Calculated properties

| Compound | Space group | Method | Electron effective mass [m_e] |
|---|---|---|---|
| MgSeTe<sub>5</sub>Zn<sub>5</sub> | P3m1 | DFT (LDA) | 0.09 |
| AgBaScSe<sub>3</sub> | P2<sub>1</sub>/m | WC | 0.53 |
| O<sub>5</sub>SeSn | C2/c | LAK | 0.42 |
| H<sub>6</sub>LiMnNa<sub>2</sub> | P-3m1 | r²SCAN+rVV10 | 1.26 |